DFT results

Task: estimate the DFT-HSE06 result for Ti2CrIr (space group #123).
Answer: mean atomic volume 14.0 Å³ per atom

Q: What does DFT-PBEsol give for Ga3Al2P2Sb3 (010) (space group #8) (d_slab = 6.2 Å)?
A: The E_surf is 0.70 J/m2.

Task: estimate the DFT (LDA) result for anatase hafnia (110) (d_slab = 8.4 Å) (remark: doubtful: it includes the strain energy of another functional's geometry).
Answer: E_surf 1.95 J/m2

Q: What does MACE-MPA-0 (machine-learned potential) give for neutral Te_Se (site 6 of 6) in ordered HfSe1.5Te0.5 (space group #156) (36-atom supercell, referenced to the pure elements) (remark: doubtful: it includes the strain energy of another functional's geometry)?
A: The ΔEf is 0.92 eV.

Q: What does TM give for TiPt2Cu (110) (space group #123) (d_slab = 6.8 Å)?
A: The work function Φ is 4.89 eV.

Q: What does DFT-PBEsol give for Se_Sb (site 1 of 8) in In3Ga4AlSb8 (space group #6) (1 in every 16 substituted) (remark: doubtful)?
A: The substitutional energy is -0.33 eV.

Task: estimate the r2SCAN+rVV10 result for a two-dimensional structure of TaMoSe3Te (space group #8) (layer count 1).
Answer: enthalpy of formation -0.65 eV per atom

Task: estimate the DFT-HSE06 result for neutral In_Al (site 2 of 4) in In2Al2N3P (space group #6) (32-atom supercell, referenced to the pure elements) (remark: doubtful: it includes the strain energy of another functional's geometry).
Answer: ΔEf 2.81 eV